Compound  System  Method  Remark  NQCC C_Q for ¹⁷O [MHz]  Quadrupole asymmetry parameter η
amorphous InGaZnO4 of low density (4.75 g/cm³)  O atom (bonded to 1 In, 1 Ga and 1 Zn; 3.70 Å from the defect) at interstitial H (charge +1; as a hydroxyl; nearest metals Ga at 2.2 Å, Zn at 2.3 Å, Zn at 2.4 Å, In at 3.1 Å and Ga at 3.1 Å)  r2SCAN meta-GGA  such values missed their lab check; a learned potential made the glass; includes a lasting rearrangement of the glass  5.53  0.27